Relaxed structures from a DFT study of these cases:
- the reaction Ti(Me2amd)2* + H(Me2amd)(g) → Ti(Me2amd)3* + H* (on O) (Me2amd = N,N'-dimethylacetamidinate) at a top Ti atom (originally bonded to 5 O) on bare rutile TiO2(110)
- a top Ti atom (originally bonded to 5 O) carrying 2 Me2amd (the surface has 2 H on its O atoms; Me2amd = N,N'-dimethylacetamidinate) on bare rutile TiO2(110)
- a top Ti atom (originally bonded to 5 O) carrying 3 Me2amd (the surface has 3 H on its O atoms; Me2amd = N,N'-dimethylacetamidinate) on bare rutile TiO2(110)

They can include metastable forms and reference structures, such as a clean host or a free molecule. Learned potentials proposed many of the starting structures, and made any amorphous part.

A slab (C12H42N6O78Ti36), relaxed in r2SCAN+rVV10 with the first 54 atoms held:
174
Lattice="10.9719 0 0 3.3121 10.4601 0 0 0 30" pbc="T T F"
H 0.693 0.504 6
H 3.074 2.247 6
H 5.455 3.991 6
H 7.835 5.734 6
H 10.216 7.477 6
H 12.597 9.221 6
H 6.201 1.511 6.433
O 2.484 1.582 6.391
O 4.865 3.325 6.391
H 8.581 3.255 6.433
H 10.962 4.998 6.433
O 7.245 5.068 6.391
H 2.371 6.741 6.433
O 9.626 6.812 6.391
H 4.751 8.485 6.433
O 12.007 8.555 6.391
H 7.132 10.228 6.433
O 3.415 10.299 6.391
O 6.676 0.872 7.001
O 9.057 2.615 7.001
O 11.438 4.358 7.001
O 2.846 6.102 7.001
O 5.227 7.845 7.001
O 7.608 9.588 7.001
Ti 0 0 8.27
Ti 5.486 0 8.27
O 9.032 0.152 8.27
O 4.321 1.591 8.27
Ti 2.381 1.743 8.27
Ti 7.867 1.743 8.27
O 11.413 1.895 8.27
O 6.701 3.335 8.27
Ti 4.761 3.487 8.27
Ti 10.247 3.487 8.27
O 2.821 3.639 8.27
O 9.082 5.078 8.27
Ti 1.656 5.23 8.27
Ti 7.142 5.23 8.27
O 5.202 5.382 8.27
O 11.463 6.821 8.27
Ti 4.037 6.973 8.27
Ti 9.523 6.973 8.27
O 7.583 7.125 8.27
O 2.871 8.565 8.27
Ti 6.417 8.717 8.27
Ti 11.903 8.717 8.27
O 9.963 8.869 8.27
O 5.252 10.308 8.27
O 6.676 0.872 9.538
O 9.057 2.615 9.538
O 11.438 4.358 9.538
O 2.846 6.102 9.538
O 5.227 7.845 9.538
O 7.608 9.588 9.538
O 2.408 1.719 10.288
O 4.783 3.461 10.282
O 7.169 5.219 10.292
O 9.541 6.967 10.304
O 11.924 8.706 10.291
O 3.346 10.455 10.285
Ti 5.957 4.274 11.407
Ti 13.191 9.584 11.41
O 8.65 0.711 11.539
O 11.01 2.45 11.543
O 2.418 4.193 11.522
O 4.806 5.928 11.525
Ti 8.376 6.046 11.466
O 11.876 6.253 11.548
Ti 10.786 7.794 11.465
O 3.294 7.992 11.546
Ti 1.321 0.862 11.592
O 4.768 1.014 11.586
Ti 3.539 2.523 11.57
Ti 9.084 2.566 11.65
O 7.125 2.76 11.564
Ti 11.474 4.296 11.59
O 9.511 4.519 11.553
Ti 2.897 6.073 11.616
O 7.192 7.668 11.558
Ti 5.273 7.809 11.642
O 9.568 9.409 11.558
O 5.684 9.716 11.571
Ti 6.705 0.826 11.673
Ti 7.657 9.548 11.682
O 2.409 1.731 12.789
O 4.771 3.515 12.813
O 7.157 5.22 12.822
O 9.541 6.965 12.848
O 11.915 8.728 12.82
O 3.328 10.438 12.822
O 6.75 0.817 13.548
O 9.075 2.624 13.538
O 11.462 4.32 13.527
O 2.852 6.071 13.502
O 5.231 7.791 13.532
O 7.626 9.562 13.564
H 3.546 1.378 14.544
Ti 4.715 3.521 14.612
Ti 7.133 5.236 14.604
Ti 9.578 6.932 14.643
Ti 11.941 8.71 14.603
Ti 3.408 10.411 14.631
Ti 1.72 5.111 14.744
H 1.321 2.099 14.847
O 4.425 1.596 14.904
O 11.483 6.838 14.886
O 9.071 0.087 15.004
Ti 7.845 1.696 14.986
O 11.365 1.866 15.01
O 6.69 3.373 14.982
Ti 10.151 3.468 14.964
O 2.945 3.74 14.961
O 9.06 5.098 14.973
O 5.243 5.352 14.951
Ti 4.136 7.024 14.957
O 7.634 7.066 14.956
O 2.851 8.561 14.962
Ti 6.431 8.766 15.005
O 10.023 8.787 15.029
O 5.131 10.145 14.995
Ti 8.858 10.381 15.028
O 6.687 0.854 16.112
O 9.061 2.609 16.074
O 11.425 4.415 16.124
O 2.828 6.12 16.068
O 5.256 7.768 16.106
O 7.627 9.583 16.117
H 2.256 6.391 16.858
H 2.996 1.198 17.084
H 10.722 0.722 17.435
H 7.762 3.904 17.455
H 8.213 6.277 17.472
H 8.755 7.951 17.468
H 4.144 3.132 17.557
H 3.871 4.871 17.623
N 10.265 6.486 17.766
C 8.909 6.972 17.933
H 10.486 9.184 18.021
C 2.568 1.254 18.09
C 3.676 3.934 18.141
Ti 11.302 4.611 18.052
H 1.972 0.357 18.237
C 1.751 2.495 18.242
N 12.424 6.518 18.209
C 11.27 7.208 18.207
C 10.586 1.348 18.327
H 9.539 1.638 18.345
N 11.403 2.53 18.301
N 2.254 3.726 18.291
C 7.923 3.859 18.53
H 3.119 7.784 18.571
C 11.127 8.613 18.698
H 3.406 1.248 18.789
H 7.66 2.837 18.835
N 9.293 4.192 18.828
H 12.091 9.113 18.774
H 7.222 4.548 19.019
H 8.642 7.056 18.995
H 4.184 3.96 19.115
C 2.537 6.993 19.059
H 10.799 0.73 19.209
H 3.216 6.167 19.252
H 10.648 8.625 19.682
H 13.148 7.366 20.022
C 9.72 4.328 20.061
N 10.988 4.752 20.114
H 1.827 4.989 21.074
H 8.527 2.988 21.22
C 8.872 4.023 21.259
H 7.979 4.653 21.255
C 11.776 4.699 21.315
H 11.819 3.691 21.749
H 11.413 5.383 22.093
H 9.409 4.182 22.19
